Pt4Zn6LiAu (space group I4/mmm)
functional: GGA-PBEsol
lowest optical phonon at the zone centre (negative if imaginary): 61.45 cm⁻¹

VW<sub>3</sub>CN<sub>3</sub> (space group Pmm2, orthorhombic)
functional: PET-OMat-S (machine-learned potential)
lowest optical phonon at the zone centre (negative if imaginary): 99.70 cm⁻¹